| formula | space group | method | result |
|---|---|---|---|
| YIn(PO4)2 | I-4m2, No. 119 | r2SCAN | calculated Eg^dir 4.14 eV |
| PuS | R-3m | r2SCAN | magnetic moment per atom 0.0 Bohr magnetons per atom |